Simulation summary

crystal  symmetry  case  theory  remark  result
aqueous cleavage of the Si-O bond of Si(OH)3-OB(OH)2 (a cluster model of borosilicate glass) by HF with H3PO4  -  3 further explicit waters, etchant at 1 mol/L, its parts already together, associative path  ωB97M-V/C-PCM//B3LYP-D4  this method missed its lab check  Gibbs free energy of the product complex relative to the separated reactants at 25 °C -2.2 kJ/mol
Ir(CH2CHCH2) on the Si-terminated IrSi(011) surface (axes b < a < c) with a precoverage of 2.5 Cl per nm²  -  1.57 nm² cell  rev-vdW-DF2  this method missed its lab check on clean surfaces  reaction energy of formation from solid iridium, gaseous CH4 and gaseous H2 2.12 eV; shift in adsorption energy vs. the clean surface (positive if weaker) -0.24 eV
rhombohedral LaAlO3  R-3c  interstitial H, charge -1, Ci symmetry, local vibrational mode: the 3rd highest of 3  DFT (r2SCAN)  -  harmonic wavenumber 1097 1/cm; vibrational wavenumber in the harmonic approximation using a cell with 80 sites and a single k point 1117 1/cm; harmonic frequency with the defect's H replaced by D 810 1/cm
reaction HCOOH* → HCO* + OH* on Ir(111) precovered with 1.9 (MeCp) per nm²  -  1.61 nm² cell  rev-vdW-DF2  -  breaking C-O bond distance at the TS 1.93 angstrom; transition-state imaginary-mode wavenumber with immobile slab atoms, sign dropped 233 1/cm; q_ads(TS), net Bader charge -0.68 e; ZPE correction to E_a,fwd -0.02 eV
aqueous cleavage of the Si-O bond of Si(OH)-O at a corner of the cube Si8O12, whose other corners bear H (a cluster model of SiO2) by acid hydrolysis with H3O⁺  -  3 further explicit waters, etchant at 1 mol/L, associative path  ωB97M-V/C-PCM//B3LYP-D4  this method missed its lab check; in ωB97M-V/SMD it lies below a neighboring minimum, so is no barrier from that side; probably too high, as the hydronium must stay beside the bond  G_rel of the 2nd TS (2 H transfers, T = 25 °C, zero at isolated reactants) 97.6 kJ/mol
calcium- and silicon-codoped wurtzite GaN, with 8.33% and 8.33% of cation sites occupied, respectively  -  (0001) film at 0% biaxial strain, one quasi-random Ga40Ca4Si4N48 cell, lowest unconstrained path found for polarization reversal in 48 formula units  DFT (PBEsol)  not checked against measurements  ferroelectric switching barrier 93.5 meV per formula unit
amorphous-phase In2O3  -  O atom (bonded to 3 In at 2.04 to 2.13 Å), defect-free, quenched sample 7  DFT (r2SCAN)  such values missed their lab check; a learned potential made the glass  ¹⁷O quadrupole coupling C_Q (eQV_zz/h) 5.15 MHz; asymmetry η_Q of the quadrupole coupling tensor 0.65
amorphous InGaZnO_x (In/Ga/Zn molar ratio 1/1/4)  -  O atom (bonded to 1 Ga and 3 Zn; 2.74 Å from the defect) at interstitial H (charge -1; as H on metal; nearest metals Zn at 1.6 Å, Zn at 1.8 Å, Zn at 2.7 Å, Zn at 3.0 Å and Ga at 3.1 Å)  DFT (r2SCAN)  not checked against measurements; a learned potential made the glass; usually not the lowest form at this charge; without the cell's charged background, about 0.2 eV higher per unit of positive charge; with the core hole its sign may differ  ΔE_B(O 1s, initial state) with respect to the pristine-film O average 0.07 eV; O 1s binding energy shift without final-state effects, relative to the same atom in the absence of the defect -0.07 eV
Ir interstitial in a-AlN  -  charge +2, mean over cells' lowest sites  DFT (r2SCAN)  a learned potential made the glass; charge or spin leaves the guest in some cells  net atomic charge of Ir from Bader analysis -0.07 e; M_tot 1 μB
wurtzite aluminum nitride  -  platinum-for-aluminum substitution (Pt_Al), charge +1, 2 unpaired electrons  hybrid DFT (HSE06)  its small supercell probably lowers the symmetry  d_NN(Pt–N) 2.02 angstrom; spring constant for stretching between platinum and the closest nitrogen atom 11.1 eV/Å²; Pt–N distance (2nd to 4th nearest N atoms) 2.04 angstrom; k_stretch(Pt–N) for the 2nd–4th closest N atoms to Pt 6.9 eV/Å²
N2H4* → NH2NH* + H* on acac-precovered Mo(321) (1.8 acac/nm²)  -  1.67 nm² cell, acac: acetylacetonate  r2SCAN+rVV10//rev-vdW-DF2  the same calculation in rev-vdW-DF2 missed its lab check on clean surfaces' barriers; the layer has a lower arrangement that the search missed; any barrier to entering the layer is left out  E_a,app (from the gas-phase reactant) -1.39 eV
SiCl2I_ad → SiCl2_ad + I_ad on the (010) facet of ScSi terminated by both Sc and Si (axis lengths c < a < b)  -  -  optB88-vdW//rev-vdW-DF2  not checked against measurements  energy of reaction with all species adsorbed separately -1.25 eV
F on O's site in amorphous Ga-Zn oxide (Ga:Zn = 5:1)  -  at an O site originally bonded to Ga at 1.81 Å, Ga at 1.92 Å, Zn at 2.02 Å  HISS  a learned potential made the glass; not checked against measurements; one site in one model  V_O filling energy per ½F2 (charge 0 vacant, +1 occupied, ε_F at the CBM, negative if energy is released) -3.59 eV; V_O filling energy per ½F2 (charge +2 vacant, +1 occupied, ε_F at the CBM, negative if energy is released) -5.81 eV
platinum dialuminide  #225  fluorite-type structure, under a constant hydrostatic pressure of 4 GPa, in tension along [100], other stresses relaxed, stress and strain counted from the hydrostatic state  RPBE  past the first instability in r2SCAN  true tensile stress at 10% strain 7.05 GPa; true tensile stress at 12.5% strain 8.53 GPa; true tensile stress at 15% strain 10.4 GPa; true tensile stress at 17.5% strain 12.1 GPa; true tensile stress at 20% strain 14.2 GPa; true tensile stress at 22.5% strain 16.5 GPa
4H-silicon carbide  #186  vanadium-for-silicon substitution paired with a fluorine interstitial defect, 4H polytype, charge -2, spin 1, on the hexagonal site of Si, about Cs symmetry, nucleus: Si with 1 F at 1.86 Å and 4 C at 1.88 to 1.95 Å, 3.08 Å from the atom with the most spin, mean of 2 alike  hybrid DFT (HSE06)  -  net unpaired spin inside the atomic Voronoi polyhedron 0.010 electrons; s-projected spin magnetization within the atom's PAW sphere 0.004 electrons; site-projected net spin of p character (PAW sphere) 0.005 electrons
surface-fluorinated (-111)-oriented monoclinic HfO2 (fluorine areal density 18.3 nm⁻²)  -  C atom (bonded to 3 H and Si; one of 3 alike) of intact adsorbed SiMe3(OMe), coverage 0.76 per nm²  r2SCAN ΔSCF on r2SCAN+rVV10 geometries  not checked against measurements; the surface is metastable, as it has a lower form; a bond of the surface opens  C 1s core-level shift referenced to C with 3 H neighbours and one Si neighbour in SiMe3(OMe) vapour 1.04 eV; initial-state part of the C 1s shift (relative to C bonded to 3 H and Si in gaseous SiMe3(OMe)) 1.92 eV; final-state (screening) part of the C 1s shift (relative to C bonded to 3 H and Si in gaseous SiMe3(OMe)) -0.88 eV
niobium nitride  #187  tantalum-for-niobium substitution (Ta_Nb), rich limits set by the pure elements or spontaneous vacancies, ignoring other compounds  optB86b-vdW on r2SCAN geometries  not checked against measurements  solution energy of Ta under Nb-rich conditions, relative to bulk Ta -0.02 eV; solution energy of Ta under N-rich conditions, relative to bulk Ta -2.69 eV
amorphous Ga-Zn oxide (Ga:Zn = 1:2)  -  O atom (bonded to 1 Ga and 2 Zn at 1.88 to 1.89 Å), defect-free, quenched sample 6  DFT (r2SCAN)  such values missed their lab check; a learned potential made the glass; the sign means little, as η is near 1  ¹⁷O quadrupole coupling C_Q (eQV_zz/h) 3.65 MHz; asymmetry η_Q of the quadrupole coupling tensor 0.94
α-Al2O3  R-3c, no. 167  Bi at the Al position, defect charge +2, concentration 1e20 cm⁻³, carrier-phonon scattering not included  PBEsol (partly with r2SCAN force constants) + T-matrix and Boltzmann transport  the same calculation in r2SCAN missed its lab check on dopants that give free carriers  mean rate of pure mass-difference scattering of phonons by defects at 2 THz 7.6 ns⁻¹; mean rate of pure mass-difference scattering of phonons by defects at 3 THz 190 ns⁻¹; mean rate of pure mass-difference scattering of phonons by defects at 4 THz 400 ns⁻¹; mean rate of pure mass-difference scattering of phonons by defects at 6 THz 69 ns⁻¹; mean rate of pure mass-difference scattering of phonons by defects at 8 THz 65 ns⁻¹; mean rate of pure mass-difference scattering of phonons by defects at 12 THz 39 ns⁻¹
product complex of the gas-phase reaction Ru(cyclo[CHCHCHCHN])(EtCp) + Si(OH)3(Si(OH)3) → Ru(Si(OH)3)(EtCp) + Si(OH)3(cyclo[NCHCHCHCH])  -  singlet; second reactant: a molecular model of an oxygen vacancy, which is an Si-Si bond; surface modeled: silica  ωB97X-D3(BJ)  -  molar entropy at 298 K and 1 bar referenced to the isolated reactants -223.0 J/(mol K); net charge of the first reactant fragment from Hirshfeld population analysis 0.13 e
amorphous In-Ga oxide (In:Ga = 3:1)  -  O atom (bonded to 2 In and 1 Ga; 2.44 Å from the defect) (the higher in shift of 2 such) at interstitial H (charge -1; as H on metal; nearest metals In at 2.0 Å, In at 2.1 Å, In at 2.1 Å, In at 2.4 Å and In at 4.0 Å)  DFT (r2SCAN)  not checked against measurements; a learned potential made the glass; usually not the lowest form at this charge; without the cell's charged background, about 0.2 eV higher per unit of positive charge; with the core hole its sign may differ  ΔE_B(O 1s, initial state) with respect to the pristine-film O average -0.11 eV; O 1s binding energy shift without final-state effects, relative to the same atom in the absence of the defect -0.30 eV
hydroxyl-covered monoclinic ZrO2(-111) with a bridging OH density of 4.5 × 10¹⁴ cm⁻²  -  N atom (bonded to 2 H and C, and to Zr of the surface; donating an H bond to O) of intact adsorbed BuNH2, coverage 0.75 per nm²  PBEsol ΔSCF on r2SCAN+rVV10 geometries  not checked against measurements; a bond of the surface opens  core-level N 1s binding-energy shift (relative to N bonded to 2 H and C in gaseous BuNH2) -0.68 eV
Mo(NH2)(PF3) adsorbed on Mo/N-terminated β-Mo2N(001)  -  -  rev-vdW-DF2  some starts fell apart, so it may be short-lived  longest N-H bond length in the adsorbate 1.03 angstrom
calcium- and hafnium-codoped wurtzite Al0.67Sc0.33N, with 4.17% and 4.17% of cation sites occupied, respectively  -  stress-free, one quasi-random Al28Sc16Hf2Ca2N48 cell  DFT (LDA)  the same calculation in r2SCAN+rVV10 missed its lab check  kt² 29.7 %
amorphous In-Ga-Zn oxide (In:Ga:Zn = 2:1:2)  -  O atom (bonded to 1 In and 2 Ga; 3.89 Å from the defect) at interstitial H (charge +1; as a hydroxyl; nearest metals Zn at 2.5 Å, Zn at 2.5 Å, Ga at 2.5 Å, In at 2.7 Å and In at 3.2 Å)  DFT (r2SCAN)  not checked against measurements; a learned potential made the glass; without the cell's charged background, about 0.2 eV higher per unit of positive charge; with the core hole its sign may differ  ΔE_B(O 1s, initial state) with respect to the pristine-film O average 0.48 eV; O 1s binding energy shift without final-state effects, relative to the same atom in the absence of the defect 0.07 eV
RuCl3 on Ru/Si-terminated CsCl-type RuSi(110) precovered with 14.4 Si atoms per square nanometre  -  0.97 nm² cell  rev-vdW-DF2  the surface itself rearranges; the layer rearranges into a higher form than its reference, and a lower one may exist; an adsorbed state may be short-lived  shortest Ru-Si distance (adsorbate Ru, surface Si) 2.29 angstrom; shortest Cl-Si distance (adsorbate Cl, surface Si) 2.23 angstrom; longest Ru-Cl bond length in the adsorbate 2.62 angstrom
a-InZnO (In:Zn = 1:3)  -  Zn atom (bonded to 4 O at 1.93 to 2.02 Å), defect-free, quenched sample 6  HSE06 on r2SCAN geometries  such values missed their lab check; a learned potential made the glass  ⁶⁷Zn quadrupolar coupling constant C_Q 13.4 MHz
MgZnO2 (Pmc21) with 12.5% of the Zn sites occupied by W (2.6×10²¹ cm⁻³)  -  ordered alloy, periodic array of neutral dopants, at the undoped r2SCAN lattice, site symmetry m, no spin-orbit coupling  LAK on r2SCAN geometries  not checked against measurements; the host is distorted throughout the cell; another form is close in energy, and other methods may prefer it; one dopant per cell can't show mixed charge states  ratio of free-carrier concentration in the host bands to dopant concentration 0.00
P replacing Si near the interface of a SiO2 overlayer on Si3N4  -  0.9 Å into the amorphous SiO2 from interface 2, at a site bonded to 1 N + 3 O  HISS  one site in one model; the same calculation in HSE06 missed its lab check  trap energy E_T − E_V for the +1/-1 transition, with respect to the a-Si3N4 valence band 3.03 eV
intermediate in the gas-phase ligand-exchange reaction ScBr3 + BCl3 → ScBr2Cl + BBrCl2  -  singlet, with both the old and the new bonds  ωB97X-D3(BJ)  -  d(B–Br) for the bond formed by the reaction 2.12 angstrom; Mayer bond order of the B–Br bond formed in the reaction 0.85
a-InZnO (In:Zn = 1:2)  -  In atom (bonded to 5 O; 3.14 Å from the defect) at interstitial H (charge -1; as a hydroxyl; nearest metals Zn at 2.4 Å, Zn at 2.5 Å, In at 2.9 Å, Zn at 3.0 Å and In at 3.1 Å)  HSE06 on r2SCAN geometries  such values missed their lab check, which had only other elements; a learned potential made the glass; it may ionize in a larger cell; metals trap two of the electrons, and in HSE06 such forms are almost never as stable as charge +1; includes a lasting rearrangement of the glass  nuclear quadrupole interaction constant C_Q(¹¹⁵In) 257 MHz
hafnium  #194  vacancy-mediated silicon diffusion, on Hf's site, paired with a vacancy of Hf  PBEsol on r2SCAN geometries  not checked against measurements  barrier to migration parallel to the (001) plane 1.09 eV; upper bound on the migration barrier for three-dimensional diffusion 1.23 eV; peak energy of the highest impurity–vacancy exchange step, measured from the most strongly bound impurity–vacancy pair 1.09 eV; solute–vacancy binding energy (positive = attractive) 0.08 eV